When C incorporated on the O sublattice in wurtzite ZnO in P63mc (charge 0, spin 1, about C1 symmetry, nucleus: O with 4 Zn at 1.98 to 2.01 Å, 3.15 Å from the atom with the most spin) is calculated with PBEsol on HSE06 geometries, the isotropic ¹⁷O hyperfine constant A_iso is -11.9 MHz, the uniaxial hyperfine constant b of the oxygen-17 nucleus (A∥ = a + 2b) is -4.51 MHz and the Voronoi atomic spin population ρ is 0.057 electrons. We ran PBEsol on r²SCAN geometries on vacancy-mediated Sn diffusion in Ta2N in P-31m (substitutional on the Ta site, paired with a Ta vacancy, chemical potentials limited by the elemental phases or spontaneous vacancy formation, competing compounds neglected) (remark: the same calculation in r2SCAN missed its lab check; diffusion in real samples may be far faster) and found that its diffusion activation energy at the equilibrium vacancy concentration under Ta-rich conditions is 6.16 eV and its diffusion activation energy at the equilibrium vacancy concentration under N-rich conditions is 4.57 eV. We ran r²SCAN on HSE06 geometries on a Zn–vacancy defect pair (Zn(In)–v(In)) in c-In2O3 (charge -1, spin 1/2, on the In site with 6 O at a mean 2.18 Å and the In site with 6 O at a mean 2.19 Å, about C1 symmetry, nucleus: In with 6 O at 2.11 to 2.47 Å, 2.47 Å from the atom with the most spin) (remark: the isotropic part lacks core polarization) and found that its Fermi contact hyperfine parameter a of ¹¹⁵In is -39.9 MHz and its ¹¹⁵In anisotropic HF coupling A_aniso (A∥ = A_iso + 2A_aniso) is 0.43 MHz. We ran ωB97M-V//ωB97X-D3(BJ) on the gas-phase reaction MoOCl3 + CH3OH → MoO(CH3O)Cl2 + HCl (remark: this method missed its lab check on transition metals' reaction enthalpies) and found that its molar reaction enthalpy ΔrH at T = 298 K is -4.8 kJ mol⁻¹, its ΔrG(100 °C, 1 bar) is 3.6 kJ mol⁻¹, its ΔrG(200 °C, 1 bar) is 6.1 kJ mol⁻¹, its ΔrG(300 °C, 1 bar) is 8.6 kJ mol⁻¹ and its ΔrG(400 °C, 1 bar) is 11.0 kJ mol⁻¹. When an O atom (neighbours Ga at 1.80 Å (which has 4 O), Zn at 1.90 Å (3 O), Zn at 1.93 Å (4 O); 2.47 Å from the defect) at interstitial H (charge -1; as H on metal; nearest metals Zn at 1.6 Å, Zn at 1.7 Å, Zn at 2.4 Å, Zn at 2.8 Å and Ga at 3.5 Å) in amorphous Ga-Zn mixed oxide with a molar Ga-to-Zn ratio of 2:1 is calculated with HSE06 on r²SCAN geometries (remark: such values missed their lab check; a learned potential made the glass; usually not the lowest form at this charge; includes a lasting rearrangement of the glass), the ¹⁷O NMR quadrupolar coupling parameter C_Q is 4.84 MHz and the asymmetry parameter η of the electric field gradient tensor is 0.57. When the reaction AlCpI2* → AlCpI* + I* on Al-terminated Al3Ta(110) is calculated with optB88-vdW//rev-vdW-DF2 (remark: this method puts whole depositions too far uphill), the reaction energy with each species adsorbed separately is 0.28 eV. We ran a collision-limit estimate on PBE0-D3(BJ) on the gas-phase reaction In(C5Me5) → In + C5Me5 (remark: not checked against measurements; spin-orbit coupling is treated only roughly) and found that its log10 of an upper bound on the high-pressure rate constant in s⁻¹ at 200 °C is -11.3, its log10 of an upper bound on the high-pressure rate constant in s⁻¹ at 300 °C is -6.2 and its log10 of an upper bound on the high-pressure rate constant in s⁻¹ at 400 °C is -2.7. When a B–vacancy defect pair (B(Ga)–v(Ga)) in α-GaN (spin-polarized, total moment 2 μB at charge state -1 and 1 μB at charge state -2) is calculated with DD-r²SCAN (remark: from an extrapolated curve; such barriers missed their lab check, and real ones can be far lower), the classical electron capture barrier at charge -1 from the configuration coordinate diagram is 0.30 eV and the classical hole capture barrier at charge -2 from the configuration coordinate diagram is 1.31 eV. We ran one-shot HSE06 on r²SCAN+rVV10 orbitals and geometries on a t-Hf0.5Zr0.5O2 (110) slab in vacuum (P42/nmc, 6 cation layers) (indexed using lattice parameters 3.6, 3.6 and 5.2 Å, alternating planes of hafnium and zirconium, uptake of 2 NH3 per 26 Å² cell on each face) (remark: not checked against measurements; it may have no barrier to the lower form; sensitive to the arrangement of H; only metastable; the k-mesh can miss a band edge) and found that its average ionization potential of the two surfaces is 5.61 eV, its mean electron affinity of the two faces is 0.61 eV and its calculated band gap Eg (counting any surface states) is 4.99 eV. We ran r²SCAN+rVV10 on HfCp(NMe2)3 adsorbed on diamond(100)-(2×1), with one H on each dimer atom (0.99 intact molecules per nm²) and found that its net atoms-in-molecules (Bader) charge on the adsorbate is -0.01 e and its adsorption-induced vacuum level shift is -0.05 eV. We ran LAK on r²SCAN geometries on a Zn atom (bonded to 4 O; to 5 O without the defect; 3.92 Å from the defect) at interstitial H (charge -1; as a hydroxyl; nearest metals Ga at 2.3 Å, Zn at 2.5 Å, Zn at 2.6 Å, In at 3.0 Å and Zn at 3.1 Å) in amorphous InGaZnO4 (cooled at 3 K/ps) (remark: such values missed their lab check; a learned potential made the glass; it may ionize in a larger cell; metals trap two of the electrons, and in HSE06 such forms are almost never as stable as charge +1) and found that its ⁶⁷Zn NMR quadrupolar coupling parameter C_Q is -26.1 MHz. We ran r²SCAN-D4//ωB97X-D3(BJ) on Cl⁺ fragment ion production via e⁻ + CuCl(OH) → Cu(OH) + Cl⁺ + 2e⁻ in the gas phase (remark: not checked against measurements; the double hybrid and the other functionals disagree) and found that its thermodynamic threshold energy at 0 K is 16.68 eV. We ran rev-vdW-DF2//r²SCAN+rVV10 on the reaction SiH2Cl2(g) → SiHCl2* + H* (dissociative adsorption) at the two atoms of one dimer (bare Ge and bare Ge) on clean Si(001) 2×1 surface terminated by two atomic layers of Ge (2.36 nm² surface cell) (remark: not checked against measurements) and found that its E_ads of the unreacted molecule (negative = bound) is -0.42 eV and its E(product) − E(separated reactants) is -1.33 eV. When the aqueous cleavage of the Si-N bond of Si(SiH3)(NH2)2-NHSiH3 (a cluster model of silicon-rich nitride) by HF2⁻ (explicit solvation by 3 further H2O, 1 mol dm⁻³ etchant, by an associative mechanism) is calculated with LC-ωPBE-D3(BJ)/SMD//B3LYP-D4 (remark: this method missed its lab check), the Int3 adduct free energy vs. free reactants (25 °C) is 29.0 kJ mol⁻¹, the relative Gibbs energy of TS4 (hydrogen transfer, 25 °C, separated reactants taken as zero) is 38.8 kJ mol⁻¹, the G_rel of the 4th intermediate (adduct, 25 °C, separated reactants as reference) is 41.4 kJ mol⁻¹, the Gibbs energy change from the separated reactants to the fifth transition state (Si–N bond rupture) at 25 °C is 49.1 kJ mol⁻¹ and the G(product complex) − G(separated reactants) at 25 °C is -37.7 kJ mol⁻¹. When the product complex of the gas-phase reaction Ru(C2H5)Cp(CO)2 + SiH(NH2)3 → RuH(C2H5)(CO)2 + Si(NH2)3(cyclo[CHCHCHCHCH]) (singlet; second reactant: a molecular model of a hydride on nitride; surface modeled: silicon nitride) is calculated with r²SCAN-D4//ωB97X-D3(BJ) (remark: not checked against measurements), the ΔH(298 K) relative to separated reactants is 103.2 kJ mol⁻¹. When Sr/Ta co-substituted anatase TiO2 with 1 Sr and 2 Ta on the Ti sublattice per 8 f.u. (stress-free P1 structure, lowest-energy arrangement identified, parent anatase axes, a ≤ b) is calculated with PBEsol (remark: not checked against measurements), the lattice parameter a is 3.788 Å, the cell length b is 3.831 Å, the unit-cell dimension c is 10.518 Å, the cell volume divided by the number of formula units is 38.16 Å3 and the maximum lattice angle deviation from 90° is 1.0 deg. We ran scalar-relativistic Hartree-Fock on an isolated pair of neutral Mg and Cl atoms (lowest electronic state found, classical scattering by the repulsive part of the potential, by centre-of-mass energy) (remark: not checked against measurements) and found that its transport cross-section σtr at E = 100 eV is 2.91 Å², its transport cross-section σtr at E = 300 eV is 1.50 Å², its transport cross-section σtr at E = 1000 eV is 0.689 Å² and its transport cross-section σtr at E = 3000 eV is 0.276 Å². When the reaction Hf(NMe2)4 → C8H23HfN4* + H* (by C-H scission; Hf(NMe2)4 = tetrakis(dimethylamido)hafnium) at a full inhibitor layer of ethanol (bound by EtOH → C2H5O* + ½ H2; 5.7 per nm²) on clean Ru(0001) (1.57 nm² supercell) is calculated with optB88-vdW//r²SCAN+rVV10 (remark: not checked against measurements; the inhibitors move aside, over an unknown barrier), the ΔETS (vs. separated reactants) is 0.98 eV, the reaction barrier from the adsorbed state is 1.80 eV, the ΔE‡ shift of the TS level by the inhibitor (inhibited − uninhibited, best site on each) is 3.70 eV and the energy of the adsorbed products relative to the separated reactants is 0.56 eV. We ran transition-state theory on optB88-vdW//r²SCAN+rVV10 on the reaction Ru(EtCp)2 → C14H17Ru* + H* (by C-H scission, on the surface's metal atoms; Ru(EtCp)2 = bis(ethylcyclopentadienyl)ruthenium) at a full inhibitor layer of 1,3-dimethylimidazol-2-ylidene (bound by IMe → C5H7N2* + ½ H2; 3.4 per nm²), less one molecule per cell, on clean TiN(100) (1.78 nm² surface unit cell, gas-phase pressure of 10 Pa) (remark: not checked against measurements; a higher saddle may lie on the way; an unconfirmed saddle; assumes that the H is carried off; other bonds change too; with estimated vibrations) and found that its log10 of the site-normalized net reaction rate in s⁻¹ at 150 °C, with competing channels neglected is -9.8, its log10 of the site-normalized net reaction rate in s⁻¹ at 250 °C, with competing channels neglected is -8.1 and its log10 of the site-normalized net reaction rate in s⁻¹ at 350 °C, with competing channels neglected is -7.0. We ran rev-vdW-DF2 on the elementary step *Mo(acac)2 → *Mo(acac) + *acac on the Mo(110) facet (acac: acetylacetonate) (remark: this method puts whole depositions too far uphill) and found that its reaction energy with each species adsorbed separately is 0.31 eV. When the dissociative attachment process e + CoFCl2 → Cl + CoFCl⁻ in the gas phase is calculated with PBE0-D3(BJ)//ωB97X-D3(BJ) (remark: not checked against measurements), the thermodynamic threshold energy at 0 K is -0.10 eV. We ran r²SCAN + Landauer transport on Mn impurity at the fcc Cu Σ9 (221)[1-10] symmetric tilt GB (taking the place of copper atoms, 1.3 solute atoms per square nanometre) (remark: this method missed its lab check on pure metals' clean boundaries; the functionals differ widely on the added resistance; what a magnetic solute adds depends strongly on the functional; may not be converged) and found that its spin-up specific resistance is 0.490 fΩ m² and its specific resistance for spin-down electrons is 0.566 fΩ m². We ran r²SCAN+rVV10 on one NO molecule in amorphous SiOCN network in which 11% of the atoms are hydrogen (simulation cell Si40O40N18C10H14) (static geometry at the minimum-energy site of one simulation cell, centre 2.69 Å from the closest atom of the guest-free glass, closest contact N···H = 2.44 Å) (remark: the glass is a bond-switching model; the search can miss sites where the gas takes an electron or reacts) and found that its harmonic wavenumber ν̃ of the highest-frequency guest mode in a rigid glass matrix is 1980 cm⁻¹, its harmonic vibrational frequency of the guest's 2nd highest mode with the glass atoms frozen is 140 cm⁻¹, its 3rd highest guest harmonic frequency in the frozen-host approximation is 90 cm⁻¹, its 4th highest guest harmonic frequency in the frozen-host approximation is 80 cm⁻¹ and its 5th highest guest harmonic frequency in the frozen-host approximation is 50 cm⁻¹. We ran RPBE on a sulfur adatom on cobalt (0001) and found that its adatom–Co bond length (shortest) at the most stable site is 2.21 Å, its zad − z_top(clean) at the lowest-energy site is 1.66 Å, its atoms-in-molecules (AIM) charge at the lowest-energy site is -0.61 e, its size of the adatom's Hirshfeld spin moment at its lowest-energy binding site is 0.08 μB and its hcp-hollow energy minus fcc-hollow energy is -0.039 eV.